Computed values

When a Sn atom (bonded to 4 Cl) of intact adsorbed SnCl4 on bare TiN(100) (coverage 0.86 per nm²) is calculated with r²SCAN+rVV10, the bonded Sn–Cl distance is 2.64 Å and the vertical distance above the highest heavy atom of the adsorbate-free surface is 3.6 Å.